Ta₆CN₂ [P3̄1m, no. 162], neutral antisite C on the N sublattice, 27-atom cell, chemical potentials of the pure elements by DFT (PBE) -> defect formation energy 0.89 eV
ordered Mg₀.₅Zn₀.₅O [R3̄m, no. 166], neutral Zn-site vacancy, 52-atom cell, chemical potentials of the pure elements by SevenNet-0 (machine-learned potential) -> defect formation energy 2.76 eV
CoCuAl2 [P4/mmm], neutral Cu vacancy, 32-atom cell, from the pure elements by DFT (PBEsol) -> defect formation energy 0.61 eV
titanium tungsten silicide (TiWSi₄) [F222, no. 22], neutral Si-site vacancy (next to 9 Si, 3 Ti and 2 W), 36-atom cell, chemical potentials of the pure elements by PET-MAD-S 1.6 (machine-learned potential) -> defect formation energy 1.29 eV
GeSi₂N₄ [Imma, no. 74], neutral antisite Ge on the Si sublattice (4-fold site), 28-atom cell, chemical potentials of the pure elements by PET-OMat-S (machine-learned potential) -> defect formation energy 1.98 eV
ordered In₀.₇₅Ga₀.₂₅N [P4̄3m, no. 215], neutral antisite Ga on the In sublattice, 32-atom cell, chemical potentials of the pure elements by DFT (PBEsol) -> defect formation energy -0.98 eV
intermetallic ZrW₂ [I4₁/amd, no. 141], neutral Zr-site vacancy, in-plane strain: -2.4% biaxial, plane: (001), cell size: 24 atoms, μ_W at the W-rich limit by DFT (PBEsol) (remark: doubtful: it includes the strain energy of another functional's geometry) -> defect formation energy 6.37 eV
ruthenium iron sulfide (RuFeS₄) [P2/m, no. 10], neutral Ru-site vacancy, (010) biaxial strain ε = +1.5% (indexed on the ordered crystal's axes), 24 atoms per cell, elemental reference states by DFT (PBE) (remark: doubtful: it includes the strain energy of another functional's geometry) -> defect formation energy 2.51 eV
Li3Sb [Fm-3m], neutral H interstitial, 32-atom cell, Sb-rich by DFT-LDA -> defect formation energy 0.95 eV
B20 MnSi, neutral antisite Si on the Mn sublattice, Mn-rich environment, 32 atoms per supercell by r2SCAN meta-GGA -> defect formation energy 3.19 eV
ordered Zr₀.₅Ti₀.₅N [R3̄m, no. 166], neutral N-site vacancy, 28-atom cell, chemical potentials of the pure elements by DFT (PBEsol) -> defect formation energy 3.06 eV
Ta3Nb2VN6 [P3], neutral Nb vacancy (3-fold site), 36-atom cell, from the pure elements by DFT (PBE) -> defect formation energy 4.54 eV
Pt [Fm-3m], neutral Pt vacancy, 27-atom cell, from the pure elements by DFT (PBEsol) -> defect formation energy 0.92 eV [observed: Pt (fcc, Fm-3m): vacancy formation energy = 1.51 eV (monovacancy, quenching)]
iridium cobalt nickel silicide (IrCoNiSi₆) [Imm2, no. 44], neutral Co self-interstitial, 36-atom cell, chemical potentials of the pure elements by DFT (PBE) (remark: doubtful: it includes the strain energy of another functional's geometry) -> defect formation energy 0.08 eV
MoCrS₂Se₂ [P3m1, no. 156], neutral antisite Se on the S sublattice (next to 3 Cr), 24-atom cell, chemical potentials of the pure elements by DFT-LDA (remark: doubtful: it includes the strain energy of another functional's geometry) -> defect formation energy 0.45 eV
Al3P2As [P1], neutral Al interstitial, 24-atom cell, from the pure elements by PET-OMat-S (machine-learned potential) -> defect formation energy 3.36 eV
Al₂B₃N₄P [Cm, no. 8], neutral N-site vacancy (next to 2 B), 30-atom cell, chemical potentials of the pure elements by DFT (PBEsol) -> defect formation energy 4.53 eV
Pb₃SiC₂, neutral antisite Si on the Pb sublattice (next to 1 Si) in a sheet, 24-atom cell, chemical potentials of the pure elements by MACE-MPA-0 (machine-learned potential) -> defect formation energy 0.43 eV
beta-ZrNCl, neutral O at an interstitial site, 24-atom cell, chemical potentials of the pure elements by MACE-MPA-0 (machine-learned potential) (remark: doubtful: it includes the strain energy of another functional's geometry) -> defect formation energy 0.64 eV
Ta₂NbCN₂ [P1, no. 1], neutral Ta-site vacancy (3-fold site), 36-atom cell, chemical potentials of the pure elements by SevenNet-l3i5 (machine-learned potential) -> defect formation energy 4.04 eV
Cu2CdSnO4 [P312], neutral O vacancy (3-fold site), 24-atom cell, from the pure elements by DFT (PBEsol) -> defect formation energy 3.37 eV
ordered Ta₀.₅Nb₀.₅N [P6̄m2, no. 187], neutral O at an interstitial site, 36-atom cell, chemical potentials of the pure elements by DFT-LDA -> defect formation energy 0.00 eV
hcp Re [P63/mmc], neutral O interstitial, 36-atom cell, from the pure elements by TPSS (remark: doubtful: it includes the strain energy of another functional's geometry) -> defect formation energy 0.05 eV
Sn2GeSi3N8 [C2], neutral Ge-on-Si antisite (site 1 of 2), 28-atom cell, from the pure elements by r2SCAN meta-GGA (remark: doubtful: it includes the strain energy of another functional's geometry) -> defect formation energy 2.46 eV